Computed values

1. ordered Si$_{4}$Sn$_{0.5}$Ge$_{2.5}$C (Fmm2): PET-MAD-S 1.6 (machine-learned potential) energy of formation 0.30 eV per atom
2. Sc2MoMn (P4mm): PET-OMat-S (machine-learned potential) energy of formation 0.00 eV per atom
3. CoPtNi3 (R3m): DFT (r2SCAN) (remark: doubtful: it includes the strain energy of another functional's geometry) energy of formation 0.03 eV per atom
4. Mg2Pd5PtB (I4mm): optB86b-vdW (remark: doubtful: it includes the strain energy of another functional's geometry) energy of formation -0.61 eV per atom
5. ordered W$_{0.5}$Mo$_{0.5}$Si (P4mm): DFT-PBEsol energy of formation -0.41 eV per atom
6. Ni2Sn2Sb (P21/m): DFT (LDA) (remark: doubtful: it includes the strain energy of another functional's geometry) energy of formation -0.18 eV per atom
7. Sc$_{3}$Te$_{2}$S$_{2}$ (C2/m): DFT (r2SCAN) energy of formation -1.82 eV per atom
8. barium germanide (Ba$_{3}$Ge$_{4}$) (Immm): r2SCAN+SOC (remark: doubtful: it includes the strain energy of another functional's geometry) energy of formation -0.64 eV per atom
9. intermetallic La$_{2}$Ce$_{4}$CoSn$_{2}$ (Amm2): DFT-PBEsol energy of formation -0.32 eV per atom
10. Ba$_{2}$SbSnP (P2$_{1}$/m): MS-PBEl (remark: doubtful: it includes the strain energy of another functional's geometry) energy of formation -0.87 eV per atom
11. PtTa$_{2}$S$_{2}$Se$_{4}$ (C2/m): rev-vdW-DF2 energy of formation -0.79 eV per atom
12. tantalum iron telluride (TaFeTe$_{2}$) (P3m1): HSE06+D3(BJ) (remark: doubtful: it includes the strain energy of another functional's geometry) energy of formation -0.10 eV per atom